Tb₄Zr₂N₅ (P3m1, trigonal), (011̄2) face by r2SCAN => surface energy 1.53 J/m^2
Li₈Ag₃₂IF₃₉ (P4, tetragonal), (001) face by r2SCAN => surface energy 0.28 J/m^2
CuAl₃ (P4/mmm, tetragonal), (001) face by r2SCAN => surface energy 1.24 J/m^2
LiCuP₂N₄ (I4̄, tetragonal), (211) face by r2SCAN (remark: may be polar) => surface energy 2.03 J/m^2
Hg₅Ga₂Se₈ (P4̄, tetragonal), (103) face by r2SCAN => surface energy 0.30 J/m^2
Ti8Ge16O47Se (P1), (100) surface by r2SCAN => surface energy 0.59 J/m^2
Cu₂Ti₃Ta₂O₁₃ (C2/c, monoclinic), (110) face by r2SCAN+U (remark: may be polar) => surface energy 1.27 J/m^2
Cd₆TiO₈ (Fm3̄m, cubic), (210) face by r2SCAN => surface energy 1.03 J/m^2
D03-ordered Fe₃Co, (211) face by r2SCAN => surface energy 2.79 J/m^2
K₂MgTiO₄ (Pca2₁, orthorhombic), (101) face by r2SCAN+rVV10 => surface energy 0.85 J/m^2
BaSnAs₂ (I4/mcm, tetragonal), (211) face by r2SCAN+rVV10 => surface energy 0.64 J/m^2
CeTe2O6 (P21/c), (001) surface by r2SCAN => surface energy 0.48 J/m^2
Sr6SnO8 (Fm-3m), (311) surface by r2SCAN => surface energy 1.12 J/m^2
Ge₇Si₉ (P1, triclinic), (13̄1) face by r2SCAN (remark: may be polar) => surface energy 1.44 J/m^2
Mg₂PI (Pna2₁, orthorhombic), (011) face by r2SCAN => surface energy 0.41 J/m^2
Zr3GeN (Cmcm), (132) surface by r2SCAN => surface energy 2.04 J/m^2
IrPt₃Ge₄ (P2₁/m, monoclinic), (001) face by r2SCAN => surface energy 1.26 J/m^2
ThNH (P4/nmm, tetragonal), (001) face by r2SCAN => surface energy 0.88 J/m^2
Zr4NbGe3 (I4/mcm), (310) surface by r2SCAN => surface energy 1.96 J/m^2
MnTaN₂ (Cmcm, orthorhombic), (114) face by r2SCAN+rVV10 => surface energy 2.40 J/m^2
KBa3CdAsS3 (R3m), (10-17) surface by r2SCAN => surface energy 0.42 J/m^2
CuGeO3 (C2/m), (100) surface by r2SCAN+U => surface energy 0.10 J/m^2
Ga₂SiTe (I4̄2d, tetragonal), (102) face by r2SCAN+rVV10 => surface energy 0.85 J/m^2
ScNi₄Si (Cccm, orthorhombic), (201) face, NSP calculation by r2SCAN => surface energy 2.16 J/m^2